Calculations on a neutral Hf-on-Fe antisite defect (site 2 of 3) in ScHf2Fe9 (R-3m, rhombohedral) (vs. pure elements, 36 atoms/cell) with r2SCAN yield a defect formation energy of 0.89 eV.
With MACE-MPA-0 (machine-learned potential), we obtain for a neutral O monovacancy (next to 2 Al and 2 Zr) in Al4ZrTiO10 (Amm2, orthorhombic) (vs. pure elements, 48 atoms/cell) a defect formation energy of 5.56 eV.
Calculations on a neutral In-on-Si antisite defect (site 2 of 3) in La2Pd3InSi4 (P-4m2, tetragonal) (vs. pure elements, 30 atoms/cell) with r2SCAN yield a defect formation energy of 0.60 eV.
Calculations on a neutral In monovacancy (next to 4 As) in In2Ga4As5Sb (Pm, monoclinic) (vs. pure elements, 24 atoms/cell) with PBEsol (remark: doubtful) yield a defect formation energy of 2.66 eV.
With r2SCAN, we obtain for a neutral Mg monovacancy in BaMg2AuZn (I4mm, tetragonal) (vs. pure elements, 25 atoms/cell) a defect formation energy of 1.05 eV.
Calculations on a neutral Zn monovacancy (site 1 of 2) in Cd2Hg3Zn2Te7 (Cm, monoclinic) (vs. pure elements, 42 atoms/cell) with AM05 (remark: doubtful: it includes the strain energy of another functional's geometry) yield a defect formation energy of 1.95 eV.
Calculations on a neutral Nb vacancy (site 5 of 6) in Nb10Ga3Sn3 (P1) (32-atom cell, from the pure elements) with HSE06 (remark: doubtful: it includes the strain energy of another functional's geometry) yield a defect formation energy of 2.07 eV.
With r2SCAN, we obtain for a neutral Zn-on-Cd antisite defect (site 1 of 3) in MgCd3ZnTe5 (Cm, monoclinic) (vs. pure elements, 30 atoms/cell) (remark: doubtful) a defect formation energy of 0.01 eV.
With r2SCAN, we obtain for a neutral Al monovacancy (site 1 of 2) in Al2B4N5As (Cm, monoclinic) (vs. pure elements, 24 atoms/cell) a defect formation energy of 4.30 eV.
Calculations on a neutral Au monovacancy (site 1 of 2) in Ca8PdAu5 (I-4, tetragonal) (vs. pure elements, 28 atoms/cell) with r2SCAN+rVV10 (remark: doubtful: it includes the strain energy of another functional's geometry) yield a defect formation energy of 1.68 eV.
Calculations on a neutral Co vacancy (next to 5 Co, 3 Ge and 3 Si) in Co7Ge2Si2 (P-6m2) (33-atom cell, from the pure elements) with PBEsol yield a defect formation energy of 1.26 eV.
With HSE06, we obtain for a neutral Ta monovacancy in TaW5Mo2 (Pbam, orthorhombic) (vs. pure elements, 32 atoms/cell) (remark: doubtful: it includes the strain energy of another functional's geometry) a defect formation energy of 5.53 eV.
With PBEsol, we obtain for a neutral Ga monovacancy (next to 2 As and 2 Sb) in InGa3As3Sb (Amm2, orthorhombic) (vs. pure elements, 32 atoms/cell) (remark: doubtful) a defect formation energy of 2.27 eV.
With PET-OMAD-S (machine-learned potential), we obtain for a neutral Ag monovacancy in RbKAgP (Amm2, orthorhombic) (vs. pure elements, 32 atoms/cell) a defect formation energy of 1.30 eV.
Calculations on a neutral As-on-Ga antisite defect (site 5 of 5) in Ga8PAs7 (Pmm2, orthorhombic) (vs. pure elements, 32 atoms/cell) with r2SCAN yield a defect formation energy of 2.54 eV.
With HSE06, we obtain for a neutral Y vacancy in La3YSb4 (Cmmm) (32-atom cell, from the pure elements) (remark: doubtful: it includes the strain energy of another functional's geometry) a defect formation energy of 6.18 eV.
With LDA, we obtain for a neutral Ge-on-Mn antisite defect in CaCoMnGe2 (I-4m2, tetragonal) (vs. pure elements, 25 atoms/cell) (remark: doubtful: it includes the strain energy of another functional's geometry) a defect formation energy of 0.81 eV.
Calculations on a neutral Pt monovacancy in Pt2Pd (I4/mmm, tetragonal) (27-atom cell, Pd-rich growth conditions) with HSE06 (remark: doubtful: it includes the strain energy of another functional's geometry) yield a defect formation energy of 1.03 eV.
With r2SCAN+rVV10, we obtain for a neutral Cd monovacancy (site 4 of 7) in Cd7HgS8 (P3m1, trigonal) (vs. pure elements, 48 atoms/cell) a defect formation energy of 4.64 eV.
With HSE06, we obtain for a neutral Ru monovacancy in Nb2RuPd5 (Pbam, orthorhombic) (vs. pure elements, 32 atoms/cell) (remark: doubtful: it includes the strain energy of another functional's geometry) a defect formation energy of 2.84 eV.
With PBEsol, we obtain for a neutral Y-on-Sc antisite defect (site 2 of 2) in YScN2 (C2/m, monoclinic) (vs. pure elements, 32 atoms/cell) a defect formation energy of 0.49 eV.
Calculations on a neutral Rh-on-Mg antisite defect in Mg3Y3RhCuZn (P3, trigonal) (vs. pure elements, 27 atoms/cell) with PBEsol yield a defect formation energy of -0.41 eV.
Calculations on a neutral Ca monovacancy in CaB2S4 (Cc, monoclinic) (vs. pure elements, 42 atoms/cell) with r2SCAN yield a defect formation energy of 6.73 eV.
Calculations on neutral interstitial O in AgSO4 (P-1, triclinic) (vs. pure elements, 36 atoms/cell) with PBEsol yield a defect formation energy of 1.34 eV.